First-principles data

Within rVV10, Sb₂Se₂Te (space group No. 160) (-1.2% axial strain in the [11̄00] direction) is found to have a lowest optical phonon at the zone centre (negative if imaginary) of 44.02 cm⁻¹.
AcCuSeO6 (space group P312) was studied in r2SCAN, where its mean electron effective mass equals 1.47 electron masses.
GePt₂SiZr₂ (space group No. 160) was studied in LDA (remark: doubtful: it includes the strain energy of another functional's geometry), where its formation energy equals -1.05 eV per atom.
AgRbS₄Sc₂ (space group No. 187) was studied in r2SCAN, where its volume equals 21.9 Å³ per atom.
Within PET-MAD-S 1.6 (machine-learned potential), Pb₄SSe₃ (space group No. 47) is found to have a lowest optical phonon at the zone centre (negative if imaginary) of -45.81 cm⁻¹.
La3ZnIn2 (space group P4/mmm) was studied in r2SCAN, where its volume equals 29.5 Å³ per atom.
C₃N₆Y₂ (space group No. 12) was studied in PBEsol, where its elastic Debye temperature equals 511.6 K.
Within HSE06, Hg₂S₅SeZn₄ (space group No. 160) is found to have a lattice constant a of 3.976 Å, a lattice constant c of 58.90 Å, a density of 5.573 g/cm³ and a mean distance to the nearest neighbour of 2.385 Å.